DFT results

AM05 run on SnTiO4 (space group Cmmm) finished: theoretical band-gap energy = 1.72 eV
PBE run on WMoSe4, sheet, -1% biaxial strain in its plane finished: average nearest-neighbor distance ⟨d_NN⟩ = 2.537 Å, thickness t measured between outermost atomic centres = 3.372 Å, minimum distance from Se to its nearest neighbors = 2.535 Å, maximum distance from Se to its first-shell neighbors = 2.540 Å
LDA run on wurtzite CdS (space group P63mc), -2.4% biaxial strain in the (11-20) plane finished: theoretical lowest direct band-gap energy E_dir = 1.015 eV; vs observed: unstrained CdS (wurtzite, P63mc): band gap 2.53 eV (300 K)
PET-OMat-S (machine-learned potential) run on BiScCaTe2Se2 (space group P2/m) finished: ΔE_f = -1.10 eV/atom